Compound; Functional; Remark; Result
Ia-3 Lu2O3(100) with a P63mc CdSe(11-20) overlayer; r2SCAN+rVV10; -; "interfacial work of separation 1.13 J/m2; minimum distance across the interface d_min 2.08 Å; interface dipole barrier 1.48 eV"
antifluorite-structured Na2O(111) with a Cd(0001) overlayer; r2SCAN+rVV10; this method failed a lab check: a work of adhesion's change between two substrates; "interfacial work of separation 0.510 J/m2; W_adh (upper limit 2 × metal surface energy) 0.505 J/m2; wetting angle 84.3 °"
F-43m VFeSb(100) with a P4/mmm TiAl(110) overlayer; r2SCAN+rVV10; this method failed a lab check: work of separation; interfacial work of separation 3.45 J/m2
Pm-3m LaAlO3(110) with a Pn-3m Ag2O(110) overlayer; r2SCAN+rVV10; -; "interfacial work of separation 1.19 J/m2; minimum distance across the interface d_min 2.21 Å; interface dipole barrier -0.421 eV"
Immm CsO(010) on I4/mcm KInTe2(100); r2SCAN+rVV10; -; "interfacial work of separation 0.241 J/m2; minimum distance across the interface d_min 3.16 Å; interface dipole barrier -1.58 eV"
R3m MoS2(0001) with a P-3m1 Ba5Nb4O15(0001) overlayer; r2SCAN+rVV10; -; "interfacial work of separation 0.382 J/m2; minimum distance across the interface d_min 3.49 Å; interface dipole barrier -0.564 eV"
Pm-3m CsPbF3(100) with a P21/c HfO2(11-1) overlayer; r2SCAN+rVV10; -; "interfacial work of separation 1.09 J/m2; minimum distance across the interface d_min 2.06 Å; interface dipole barrier 1.64 eV"
LaHBr2 bilayer; r2SCAN+rVV10; -; "work of adhesion 0.193 J/m2; in-plane interlayer spring constant per unit area (k∥) 10.3 GPa/nm; z_min(upper-layer nuclei) − z_max(lower-layer nuclei) 3.10 Å"
Pnma Ca2Si(011) with a F-43m CuCl(110) overlayer; r2SCAN+rVV10; -; "interfacial work of separation 1.73 J/m2; minimum distance across the interface d_min 2.23 Å; interface dipole barrier 1.48 eV"
P21/c As2Se3(010) with an Im-3m V(100) overlayer, lattice match 2; r2SCAN+rVV10; this method failed a lab check: work of separation; interfacial work of separation 4.11 J/m2
R-3m LiCoO2(10-14) on Pnnm FeP2(101); r2SCAN+rVV10; -; "interfacial work of separation 1.90 J/m2; minimum distance across the interface d_min 1.75 Å; interface dipole barrier -0.876 eV"
Cmcm Ta3N5(001) with a P-3m1 MgBr2(0001) overlayer; r2SCAN+rVV10; -; "interfacial work of separation 0.302 J/m2; minimum distance across the interface d_min 3.12 Å; interface dipole barrier -0.648 eV"
P-4m2 InGaP2(100) [zincblende (110)] on I-42d CuGaSe2(110); r2SCAN+rVV10; -; "interfacial work of separation 1.49 J/m2; minimum distance across the interface d_min 2.21 Å; interface dipole barrier 0.0742 eV"
Pnnm CaBr2(110) with a C2/c GdNbO4(110) overlayer; r2SCAN+rVV10; -; "interfacial work of separation 0.718 J/m2; minimum distance across the interface d_min 2.25 Å; interface dipole barrier -1.81 eV"
P3121 GeO2(10-10) with a P21/m ZrS3(001) overlayer; r2SCAN+rVV10; -; "interfacial work of separation 0.257 J/m2; minimum distance across the interface d_min 2.29 Å"
F-43m GaSb(110) with an I4/mmm CsAuCl3(112) overlayer; r2SCAN+rVV10; -; "interfacial work of separation 0.846 J/m2; minimum distance across the interface d_min 2.23 Å; interface dipole barrier 0.671 eV"
F-43m CdSe(110) with a C2/m CuAl(11-2) overlayer; r2SCAN+rVV10; this method failed a lab check: work of separation; interfacial work of separation 1.16 J/m2
R-3c InF3(0001) with a P63/mmc Co(0001) overlayer; r2SCAN+rVV10; this method failed a lab check: work of separation; interfacial work of separation 0.833 J/m2
Im-3m Cs(110) on Pnma Ru2Si(010); r2SCAN+rVV10; -; "interfacial work of separation 1.08 J/m2; minimum distance across the interface d_min 3.04 Å; work function difference (Cs minus Ru2Si) -2.76 eV"
P63/mmc Mg(10-11) with a Fm-3m VN(100) overlayer; r2SCAN+rVV10; -; "interfacial work of separation 1.46 J/m2; minimum distance across the interface d_min 2.12 Å; work function difference (VN minus Mg) -0.154 eV"
Pm-3m RbHgF3(110) on I-42d CuInSe2(110); r2SCAN+rVV10; -; "interfacial work of separation 0.898 J/m2; minimum distance across the interface d_min 2.05 Å; interface dipole barrier 0.294 eV"
P63/mmc Ti3Al(0001) on F-43m AlAs(110); r2SCAN+rVV10; this method failed a lab check: work of separation; interfacial work of separation 2.33 J/m2
R-3m B6P(0001) on P63/mmc Sc2O2S(0001); r2SCAN+rVV10; -; "interfacial work of separation 1.94 J/m2; minimum distance across the interface d_min 1.42 Å; interface dipole barrier 1.50 eV"
P4/nmm PbClF(001) on P63/mmc Na3P(0001); r2SCAN+rVV10; -; "interfacial work of separation 0.367 J/m2; minimum distance across the interface d_min 2.69 Å; interface dipole barrier 1.07 eV"
P-3m1 SnS2(0001) on P63/mmc Al5C3N(0001); r2SCAN+rVV10; -; "interfacial work of separation 0.463 J/m2; minimum distance across the interface d_min 2.59 Å; interface dipole barrier 1.35 eV"
F-43m InP(100) with a Fm-3m RbI(100) overlayer, lattice match 2; r2SCAN+rVV10; -; "interfacial work of separation 0.298 J/m2; minimum distance across the interface d_min 3.11 Å; interface dipole barrier -1.13 eV"
C2/m BaBiO3(10-1) on F-43m InP(110); r2SCAN+rVV10; -; "interfacial work of separation 1.86 J/m2; minimum distance across the interface d_min 1.53 Å; interface dipole barrier 0.919 eV"
F-43m ZnS(110) with a F-43m BeSe(110) overlayer; r2SCAN+rVV10; -; "interfacial work of separation 1.44 J/m2; minimum distance across the interface d_min 2.09 Å; interface dipole barrier 0.182 eV"
F-43m CdTe(111)B with a Pnma InSbS3(001) overlayer; r2SCAN+rVV10; -; "interfacial work of separation 0.376 J/m2; minimum distance across the interface d_min 2.47 Å; interface dipole barrier -0.245 eV"
Fd-3m C(100) with a R-3m CaGa2As2(10-14) overlayer; r2SCAN+rVV10; -; "interfacial work of separation 1.47 J/m2; minimum distance across the interface d_min 2.02 Å; interface dipole barrier -1.86 eV"
Fm-3m TaN(100) with a Pm-3m FeRh(110) overlayer, lattice match 2; r2SCAN+rVV10; -; "interfacial work of separation 3.09 J/m2; minimum distance across the interface d_min 2.49 Å; work function difference (FeRh minus TaN) 1.73 eV"
P63/mmc Ru(0001) with a Pnma Pt2Ge3(100) overlayer; r2SCAN+rVV10; -; "interfacial work of separation 3.57 J/m2; minimum distance across the interface d_min 2.48 Å; work function difference (Pt2Ge3 minus Ru) -0.356 eV"